crystal & space group & case & method & remark & result \\
\hline
Ni$_{5}$Al$_{3}$ & Cmmm, no. 65 & averaged over crystallographic orientations, no grain boundaries, Fuchs-Sondheimer p = 0, b > a & RPBE + a Boltzmann size-effect model & not checked against measurements; its bulk resistivity comes from a calculation that missed its lab check & film resistivity ρ at t = 5 nm, T = 295 K 28.7 uOhm cm; film resistivity ρ at t = 10 nm, T = 295 K 22.2 uOhm cm; film resistivity ρ at t = 20 nm, T = 295 K 18.7 uOhm cm; film resistivity ρ at t = 50 nm, T = 295 K 16.7 uOhm cm \\
BuPO3H2 adsorbed on bare Mo(110) & - & intact molecule, surface coverage 0.65 nm^-2 & rev-vdW-DF2 & - & shortest O_ads–Mo_surf bond distance 2.25 Å \\
gaseous SbFBr2⁺ & - & doublet, cation of: dibromofluoroantimony & ωB97X-D3(BJ) & - & Hirshfeld charge of the antimony atom 0.80 e; Hirshfeld charge of the fluorine atom -0.19 e; Hirshfeld charge per Br atom 0.20 e; Hirshfeld N$_{α}$ − N$_{β}$ for the Sb atom 0.00; Hirshfeld N$_{α}$ − N$_{β}$ for the F atom 0.00; Hirshfeld ρ$_{s}$ per Br atom 0.50 \\
amorphous Al$_{2}$O$_{3}$ film on amorphous In$_{3}$GaZn$_{2}$O$_{8}$ & - & Al atom (bonded to 5 O at 1.79 to 1.98 Å; 0.8 Å into the amorphous Al2O3 from the interface) in a stack & PBEsol ΔSCF on HSE06 geometries & atoms' shifts narrowly missed their lab check; one small model of the interface; the frozen core made Al's shifts 12% off in test molecules & ΔBE(Al 2p) vs. the amorphous Al$_{2}$O$_{3}$ interior mean 0.24 eV; initial-state component of the aluminum 2p chemical shift from the mean peak position inside the amorphous Al$_{2}$O$_{3}$ 0.42 eV; Al 2p binding-energy shift due to final-state effects (reference: average line inside the amorphous Al$_{2}$O$_{3}$ film) -0.18 eV \\
amorphous gallium zinc oxide with an atomic Ga:Zn ratio of 2:1 & - & Ga atom (bonded to 4 O and 1 H; to 4 O without the defect; 1.94 Å from the defect) at an O vacancy holding two H (charge 0; as two H on metals; the missing O was bonded to 3 Ga; nearest metals Ga at 1.9 Å, Ga at 2.0 Å, Ga at 2.4 Å, Ga at 3.3 Å and Ga at 3.4 Å) & HSE06 on r²SCAN geometries & such values missed their lab check; a learned potential made the glass & C_Q (e²qQ/h) of ⁷¹Ga 26.7 MHz \\
a-HfO$_{2}$ (6.7 OH/nm²) & - & reaction C3H9Si* + H2O → C3H10OSi + H* at a full inhibitor layer of methoxytrimethylsilane (bound by SiMe3(OMe) + H* → SiC3H9* + CH4O; 2.5 per nm²), surface cell area 1.19 nm² & r²SCAN+rVV10 & one patch of a glass that a learned potential made & interatomic distance across the newly formed H–O bond in the relaxed product 0.96 Å \\
H-covered 4H-SiC(000-1) with bilayer steps & - & reaction SiH2(g) + H* → SiH3* (insertion in a surface bond) at a surface Si atom at a step's edge, 2.62 nm² cell & rev-vdW-DF2//r²SCAN+rVV10 & not checked against measurements; a structure isn't fully relaxed & apparent activation energy (TS relative to the separated reactants) -0.84 eV \\
interstitial O in amorphous In-Zn oxide (In:Zn = 1:3) & - & at a site where it rests at charge 0 as a peroxide ion, with O bonded to Zn at 1.94 Å, Zn at 2.09 Å, In at 2.42 Å, and O bonded to Zn at 2.01 Å, In at 2.16 Å, Zn at 2.50 Å & HSE06 & a learned potential made the glass; not checked against measurements, and a related check on crystals missed; a single hole may be bound too weakly; one site in one model & effective two-electron correlation energy (U_eff) -0.49 eV \\
gas-phase dissociative ionization e⁻ + Zr(MeCp)2Me(OMe) → Zr(MeCp)Me(OMe)⁺ + MeCp + 2 e⁻ & - & - & ωB97M-V//ωB97X-D3(BJ) & not checked against measurements & 0 K thermochemical threshold energy 9.71 eV \\
low-density amorphous InGaZnO$_{4}$ (5.24 g/cm³) & - & O atom (bonded to 3 In at 2.05 to 2.16 Å), quenched structure 3, no defects & r²SCAN with semicore states & such values missed their lab check; a learned potential made the glass & ¹⁷O quadrupolar coupling constant C_Q 5.01 MHz \\
IrSi & Pnma & C trapped at a vacancy of Ir, C next to 3 Si and 1 Ir & r2SCAN & - & q$_{Bader}$(C) -2.12 e; Bader atomic volume of carbon 14.3 Å³ \\
polar orthorhombic (Pca21) Hf0.5Zr0.5O2 with Er on 6.25% of the cation sites and compensating vacancies on 1.56% of the O sites & - & (001) film at +2% biaxial strain, one quasi-random Hf15Zr15Er2O63 cell & PBEsol & not checked against measurements & ε$_{r}$^S (static, mean) 26.5; out-of-plane static dielectric constant at fixed strain 27.2; one third of the trace of the optical dielectric tensor 5.24; static dielectric constant along the long a axis at fixed strain 22.5; low-frequency dielectric constant along [010], clamped cell 29.9; ε$_{c}$ at fixed strain (static, polar axis) 27.2 \\
O-covered TiN(111) (1 ML O in the sites the next N layer would occupy), 1/3 of the O carrying H & - & reaction O-H* + Mo(MeCp)(CO)2(NO) → O-Mo(CO)2(NO)* + MeCpH (Mo(MeCp)(CO)2(NO) = dicarbonyl(methylcyclopentadienyl)(nitrosyl)molybdenum), 0.93 nm² surface unit cell, gas-phase pressure of 10 Pa & transition-state theory on r²SCAN+rVV10 & this method missed its lab check on sticking probabilities; the path was followed in a higher electronic state & log10(net TOF / s⁻¹) at 150 °C, without competing reactions -8.9; log10(net TOF / s⁻¹) at 250 °C, without competing reactions -7.5; log10(net TOF / s⁻¹) at 350 °C, without competing reactions -6.6; log10(net TOF / s⁻¹) at 450 °C, without competing reactions -6.0 \\
gaseous [ZnMe(SH)]2 & - & - & PBE0-D3(BJ) & - & dipole moment μ 0.78 D; HOMO level -7.18 eV; calculated ε$_{LUMO}$ − ε$_{HOMO}$ 6.24 eV; zero-point vibrational energy 237.2 kJ mol⁻¹; standard molar entropy at 298 K 483 J/(mol K); ω of the strongest IR band (harmonic) 565 1/cm \\
amorphous indium gallium oxide with an atomic In:Ga ratio of 3:1 & - & O atom (bonded to 4 In at 2.04 to 2.30 Å), quenched structure 4, no defects & LAK on r²SCAN geometries & such values missed their lab check; a learned potential made the glass & ¹⁷O quadrupolar coupling constant C_Q -2.72 MHz \\
amorphous SiO2 with 4.1 OH per nm² & - & Mo(CO)6 adsorbed on a full inhibitor layer of butyl(dimethylamino)dimethylsilane (bound by SiMe2(nBu)(NMe2) + H* → SiC6H15* + C2H7N; 2.1 per nm²), less one molecule per cell,, 1.45 nm² cell & ωB97M-V//r²SCAN+rVV10 & not checked against measurements; one patch of a glass that a learned potential made; the slab has a lower form & adsorption energy for molecular (undissociated) adsorption, negative if favorable -0.60 eV \\
wz-GaN with a cation-site Gd concentration of 8.33% & - & ε = +1% (biaxial), (0001) film, Ga$_{44}$Gd$_{4}$N$_{48}$ SQS supercell, collective wurtzite-to-wurtzite inversion via the layered-hexagonal geometry & HSE06 on r²SCAN+rVV10 geometries & 4f levels left out & calculated band gap E$_{g}$ (at the transition state) 2.9 eV \\
In-doped polar orthorhombic HfO$_{2}$ (Pca2₁) with In on 6.25% of cation sites and charge-compensating vacancies on 1.56% of O sites & - & single-domain (111) epitaxial film at -2% in-plane biaxial strain, single Hf$_{30}$In$_{2}$O$_{63}$ SQS, 1 ∥ long axis, 3 ∥ polarization defined relative to the fluorite phase & PBEsol & not checked against measurements & d$_{33}$,f along the film normal -2.66 pm/V \\
CuAu-ordered GaAlAs2 & P-4m2 & Cu on Al's site, an ordered alloy & r²SCAN with HSE06 band edges & a further charge may be stable; this method missed its lab check & q$_{max}$ (stable charge states) 0.00 e; minimum stable charge q$_{min}$ -2 e \\
supported Ta_4 cluster on bare MgO(100) & - & without surface reaction & rev-vdW-DF2 & the same calculation in r2SCAN+rVV10 missed its lab check & energy of the heaped or upright form less the flat-lying form 0.83 eV \\
polar Pca2₁ Hf$_{0.5}$Zr$_{0.5}$O$_{2}$ with cation-site fractions of 6.25% La and 6.25% Ta & - & zero stress, single Hf$_{14}$Zr$_{14}$La$_{2}$Ta$_{2}$O$_{64}$ SQS, single domain, axis 1 ∥ long axis, axis 3 ∥ P (fluorite reference) & r2SCAN & not checked against measurements & 33 component of the piezoelectric stress tensor e -1.57 C m⁻²; 31 component of the piezoelectric stress tensor e -2.26 C m⁻²; 32 component of the piezoelectric stress tensor e -1.68 C m⁻²; 15 component of the piezoelectric stress tensor e -0.35 C m⁻²; 24 component of the piezoelectric stress tensor e 0.69 C m⁻² \\
Ti-doped Σ9 (221)[1$\bar{1}$0] symmetric tilt grain boundary in fcc Cu & - & dopant on Cu site, 5.21 dopant atoms/nm² & PBEsol + Landauer transport & the same calculation in r2SCAN missed its lab check on pure metals' clean boundaries; the solute changed the boundary's structure; may not be converged & excess specific resistance relative to the clean boundary 0.313 fΩ m²; RA 0.559 fΩ m²; mean electron reflection probability 39.0 %; conductance per area from the Landauer formula 0.6965 ×10¹⁵ S/m² \\
baddeleyite (ZrO$_{2}$) & - & oxygen vacancy, 4-fold Zr-coordinated O site, mean distance 2.21 Å, total magnetic moment 1 μB for q = +1 and 0 μB for q = 0, metastable configuration for q = +1 & DD-r²SCAN + one-dimensional multiphonon theory with HSE06 coupling & other routes probably dominate; near or past the s-wave limit, so it only shows fast capture; such values missed their lab check badly, and real capture can be far faster & σ$_{n}$ (direct multiphonon, 300 K, q = +1) 1.4e-16 cm² \\
diamond (C) & - & substitutional scandium impurity, in the q = +1 charge state & HSE06 (partly with r²SCAN force constants) + T-matrix & not checked against measurements; rough, as its electronic state depends on the k-points & ν$_{res}$ for phonon scattering 4.3 THz \\